Simulation summary

With r2SCAN meta-GGA, we obtain for Ti₅In₁₁ (space group P4mm, tetragonal) a lattice parameter a of 4.249 Å and a cell parameter along the c axis of 18.13 Å.

With r²SCAN+rVV10+SOC, we obtain for Pb_Ba in BaTeS₃ (space group Pnma, orthorhombic) (on 1 of 8 sublattice sites) (remark: doubtful: it includes the strain energy of another functional's geometry) a substitutional energy of 4.67 eV.

With optB88-vdW, we obtain for neutral Hᵢ in La₂Ir₂Ni (space group C2/m, monoclinic) (relative to the pure elements, supercell of 30 atoms) (remark: doubtful: it includes the strain energy of another functional's geometry) a ΔEf of -0.16 eV.

With r2SCAN meta-GGA, we obtain for neutral V_Sc in ScPt₃Al₂ (space group P6₃/mmc, hexagonal) (supercell of 48 atoms) a DOS near EF (about ±0.4 eV) of 0.293 states/eV per atom.

Calculations on Zn substituting for Si (site 2 of 2) in TiRu5Si4 (space group P4/mmm) (1 in 16) with r2SCAN meta-GGA yield a lattice parameter a of 2.954 Å, a cell parameter along the c axis of 14.66 Å, a doped-site bond distance d_avg, averaged over the 8 nearest neighbours of 2.589 Å and a lattice volume change on a per-atom basis of 0.277 %.

Calculations on Ga4PAs2Sb (space group Amm2) with r2SCAN meta-GGA yield a lattice parameter a of 4.053 Å, a b of 8.123 Å and a cell parameter along the c axis of 11.46 Å.

With DFT-LDA, we obtain for the (111) surface plane of L12 PtNi₃ (d_slab = 4.2 Å) a DOS near EF (about ±0.2 eV) of 1.783 states/eV per atom, a spin polarisation in the vicinity of the Fermi level of -71.91 %, a maximum spin magnetic moment on a single atom of 0.740 μ_B, a magnetocrystalline anisotropy energy (MAE, easy axis positive) of -0.018 meV atom⁻¹, a MCA energy per film area (positive: easy axis, negative: easy plane) of -0.103 mJ/m² and a mL (most magnetic element) of 0.021 μ_B.

With HSE06 hybrid DFT, we obtain for Ag₄Cd₂Si₂SeSTe₆ (space group P1, triclinic) an alloy formation enthalpy from the P1 parent compounds Ag₂CdSiSTe₃ and Ag₂CdSiSeTe₃ of -3.487 meV atom⁻¹.

Calculations on the (110) surface plane of MgPt₄Pd₄ (space group I4/mmm, tetragonal) (d_slab = 11.8 Å) with DFT-LDA (remark: doubtful: it includes the strain energy of another functional's geometry) yield a surface formation energy of 2.51 J/m^2.

With HSE06+D3(BJ), we obtain for a sheet of NbGeTe4 (space group Cmc21) (1 layer) a work function φ of 4.49 eV.

Calculations on Y₃MnAl₃Si₂ (space group P-62m, hexagonal) with DFT (PBEsol) (remark: not the ground state) yield a modulus of rigidity (Hill average) of 74.38 GPa, a polycrystalline Young's modulus (Hill) of 178.0 GPa, a C11 of 174.3 GPa, a C12 of 41.52 GPa, a C13 of 68.07 GPa and a C33 of 179.9 GPa.

Calculations on ScZr₂Fe (space group P4mm, tetragonal) with r2SCAN meta-GGA yield a DOS near EF (about ±0.4 eV) of 0.833 states/eV per atom.

Calculations on a (001) film of Ti₂NbGe₆ (thickness ≈ 14 Å, indexed as {0001} in the underlying hexagonal cell, Hf substituted for the outermost Ti) with r2SCAN meta-GGA yield a DOS near EF (about ±0.2 eV) of 0.482 states/eV per atom.

Calculations on Cd_Ga in Zr₆CuGa₂ (space group P31m, trigonal) (on 1 of 12 sublattice sites) with HSEsol (remark: doubtful: the cells may differ in a second way, such as a distortion that only some of them made, so their differences needn't come from the stated change) yield a DOS near EF (about ±0.4 eV) of 0.774 states/eV per atom.

Calculations on a neutral Cs vacancy (next to 3 F and 3 H) in Cs3H2F (space group P-3m1) (24-atom cell) with r2SCAN meta-GGA yield an avg. 1NN radial relaxation around the defect (+ outward, − inward) of 0.251 Å and a largest displacement magnitude among host-lattice atoms of 0.259 Å.

With r²SCAN+D3(BJ), we obtain for Pt₃Se₄Te₂ (space group Cm, monoclinic) a theoretical band gap of 0.00 eV.

Calculations on Al_Ge in Sr₂ZrGeO₆ (space group Fm-3m, cubic) (on 1 of 4 sublattice sites) with DFT (PBEsol) yield a theoretical largest gap near EF of 4.289 eV and a theoretical electronic gap between occupied and empty levels of 0.000 eV.

Calculations on the (001) surface plane of PdAgF₄ (space group P2₁/c, monoclinic) (d_slab = 11.2 Å) with HSE06 hybrid DFT yield a VBM depth below vacuum of 7.80 eV.

Calculations on Ga₆N₃PAs₂ (space group P31m, trigonal) with DFT (PBEsol) yield a DOS near EF (about ±0.4 eV) of 0.117 states/eV per atom.

Calculations on Rb₂CaZnF₆ (space group Fm-3m, cubic) with HSE06 hybrid DFT yield a theoretical largest gap near EF of 8.003 eV and a theoretical electronic gap between occupied and empty levels of 8.003 eV.

With r2SCAN meta-GGA, we obtain for neutral Ni_Ge in FeNi₆Ge (space group P4/mmm, tetragonal) (supercell of 32 atoms) a DOS near EF (about ±0.4 eV) of 0.679 states/eV per atom, a spin polarisation in the vicinity of the Fermi level of -52.96 %, a M_tot per cell of 26.74 μ_B and a maximum spin magnetic moment on a single atom of 3.228 μ_B.

With r2SCAN meta-GGA, we obtain for Gd2Pd6In (space group P-3m1) a theoretical band gap of 0.00 eV.

With BEEF-vdW, we obtain for neutral V_S in Pb₆S₂Se₃Te (space group P-1, triclinic) (relative to the pure elements, supercell of 36 atoms) (remark: doubtful: it includes the strain energy of another functional's geometry) a ΔEf of 2.28 eV.

With DFT (PBEsol), we obtain for the (010) surface plane of Ca₅ZnO₆ (space group C2/m, monoclinic) (d_slab = 14.9 Å) a VBM depth below vacuum of 3.45 eV.